| formula | system | functional | ²⁷Al CQ [MHz] | N↑ − N↓ in the atom's Voronoi cell [electrons] |
|---|---|---|---|---|
| AlN | (Zr_Al + Si_Al) complex, charge +1, spin 1/2, about C1 symmetry, nucleus: Al with 4 N at 1.87 to 1.92 Å, 2.99 Å from the atom with the most spin | PBEsol on HSE06 geometries | -3.86 | 0.016 |